We ran BEEF-vdW on rev-vdW-DF2 geometries on an ordered monolayer of C6H6O (R-OH → RO* + ½ H2, R = phenyl) on clean W(110) (4.72 molecules/nm², 2 per cell) (remark: this kind of calculation missed its lab check; such changes were mostly too negative; a ring has leant over, and binds through its carbons) and found that its work function shift ΔΦ on coating is -1.08 eV.
We ran rev-vdW-DF2 on the band of the skeletal bend at N bonded to two C and two Mo (mixed with the skeletal bend at Mo bonded to 10 Mo and N; one mode per cell) at the reacting site after the step SiH3(NiPr2) → SiH3* + NiPr2* on clean Mo(110) (1.1 nm² supercell) (remark: such values missed their lab check in r2SCAN+rVV10; the product may have lower forms) and found that its harmonic frequency is 562 1/cm.
We ran HSE06 hybrid DFT on Nb on Ga's site in zinc-blende GaP (F-43m) (in its lowest form at each charge) (remark: the spin is unsure; not checked against measurements) and found that its variation in defect formation energy with Fermi level at the top of the valence band, charge state -1, isotropic volume change of -1.5% is 53 meV, its variation in defect formation energy with Fermi level at the top of the valence band, charge state -1, isotropic volume change of +1.5% is -52 meV, its change in defect formation energy at -2% biaxial strain in the (001) plane, most favorable orientation, charge state -1, Fermi level at the VBM is -73 meV, its strain-induced shift in formation energy for the lowest-energy defect orientation, uniaxial stress along [110], -1% strain, q = -1, E_F = E_VBM is -57 meV and its strain-induced shift in formation energy for the lowest-energy defect orientation, uniaxial stress along [110], +1% strain, q = -1, E_F = E_VBM is -67 meV.
When an adatom of Ni on free-standing pentagonal monolayer PdS2 is calculated with r2SCAN+rVV10 (remark: depends on the cell's size; not checked against measurements), the neutral defect formation energy referenced to fcc Ni is 1.19 eV.
We ran ωB97X-D3(BJ) on the gas-phase oxidative addition Cu(hfac) + SiH2Cl2 → Cu(SiH2Cl)(hfac)Cl (hfac: hexafluoroacetylacetonate) (remark: a species has a lower, rearranged form; a species is a high-lying triplet, not what would really form) and found that its reaction entropy ΔS_r (298 K, 1 bar) is -141.9 J/(mol K) and its ZPE correction to ΔH_rxn is -3.2 kJ mol⁻¹.
When gaseous AsN (name: arsenic mononitride) is calculated with G0W0@ωB97X-D3(BJ)//ωB97X-D3(BJ), the BE of occupied level 1 (levels counted from the highest, degeneracies grouped) is 11.4 eV, the BE of occupied level 2 (levels counted from the highest, degeneracies grouped) is 11.5 eV and the BE of occupied level 3 (levels counted from the highest, degeneracies grouped) is 16.8 eV.
When Lu on Hf's site next to Sn on Hf's site in monoclinic HfO2 (P21/c) (charge 0, spin 1/2, about C1 symmetry, nucleus: O with 3 Hf at 2.04 to 2.13 Å, 2.79 Å from the atom with the most spin) is calculated with HSE06 hybrid DFT, the p-orbital spin population in the atom's PAW sphere is 0.018 electrons.
We ran harmonic transition-state theory on optB88-vdW//rev-vdW-DF2 on the reaction Ni(tmeda)Cl* → Ni(tmeda)* + Cl* on Al-terminated Ni2Al3(10-11) (tmeda: tetramethylethylenediamine) (remark: the same calculation in rev-vdW-DF2 missed its lab check on barriers) and found that its decadic logarithm of the forward rate coefficient in s⁻¹ at 200 °C is 10.6, its decadic logarithm of the forward rate coefficient in s⁻¹ at 300 °C is 10.9, its decadic logarithm of the forward rate coefficient in s⁻¹ at 400 °C is 11.2 and its log10 of the reverse rate constant in s⁻¹ at 300 °C, per site at unit coverages is 11.0.
We ran HSE06 ΔSCF on an added F atom (bonded to 1 Ga at 1.87 Å and 1 Al at 2.10 Å with an angle of 120°; 0.5 Å into the amorphous Al2O3 from the interface) at a Ga dangling bond (backed by two As and one O) with added F (charge 0; at the interface) in a stack of cation-terminated In0.5Ga0.5As(001) capped with Al2O3 (remark: atoms' shifts narrowly missed their lab check; one small model of the interface; the alloy is an ordered stand-in) and found that its F 1s BE referenced to the In0.5Ga0.5As VBM (calibrated to a single experimental peak) is 683.74 eV.
We ran harmonic transition-state theory on rev-vdW-DF2 on the reaction TaBr* → Ta* + Br* on Si-terminated TaSi2(10-12) precovered with 3.9 Cl per nm² (1.53 nm² cell) (remark: this method missed its lab check on clean surfaces' barriers; an adsorbed state may be short-lived; only an estimate, as no saddle converged) and found that its log10 of the reverse rate constant in s⁻¹ at 300 °C, per site at unit coverages is 7.4.
When the reaction Rh(acac)(cod)* → Rh(acac)* + cod* on Rh(211) precovered with 11.2 H per nm² (1.78 nm² cell, acac: acetylacetonate, cod: 1,5-cyclooctadiene) is calculated with RPBE//rev-vdW-DF2 (remark: a lower path may have been missed; only an estimate, as no saddle converged), the apparent activation energy relative to the gas-phase reactant is 1.89 eV.
We ran r2SCAN meta-GGA on amorphous indium silicon zinc oxide (In:Si:Zn = 3:1:2 in atomic ratio) with interstitial hydrogen (mean over sites, E_F = E_c, versus ½H2) (remark: a learned potential made the glass; not checked against measurements) and found that its formation energy at charge +1 is -0.83 eV and its formation energy E_f of the -1 charge state (-1 state restricted to the hydride) is 1.08 eV.
When Sr-Mo co-doped Pbcn HfO2 (6.25 cat.% Sr, 6.25 cat.% Mo) (relaxed lattice parameters and positions (zero stress), one Hf28Sr2Mo2O64 SQS, no configurational averaging) is calculated with GGA-PBEsol (remark: not checked against measurements), the shortest edge length of the pseudo-cubic unit cell is 4.982 Å, the intermediate edge length of the pseudocubic cell is 5.156 Å and the largest of the three pseudocubic cell lengths is 5.625 Å.
We ran LAK on r2SCAN geometries on bulk InP (F-43m) in which 1.56% of the indium sites are occupied by aluminum (impurity density 3.1×10²⁰ cm⁻³) (neutral dopants in a periodic supercell, lattice constants fixed at the undoped r2SCAN+rVV10 values, without SOC) (remark: not checked against measurements) and found that its number of free carriers each dopant contributes to the host bands is 0.00.
When an O vacancy with added NH near the interface of amorphous HfO2 on amorphous In2O3 (5.4 Å deep in a-HfO2, measured from interface 1) is calculated with HSE06 hybrid DFT (remark: one site in one model; one charge is only metastable; the passivant doesn't stay bonded at the defect; includes a wider rearrangement of the stack; an unsure charge correction; its depth differs with its charge; this method missed its lab check), the thermodynamic transition level ε(+6/+5) relative to the valence band maximum of amorphous In2O3 is 2.08 eV.
We ran r2SCAN+rVV10//rev-vdW-DF2 on the reaction AlCl* + H* → Al* + HCl* on Al/Cu-terminated θ-CuAl2(101) (remark: this method puts whole depositions too far uphill) and found that its ΔE of reaction with adsorbates at infinite separation is 1.74 eV.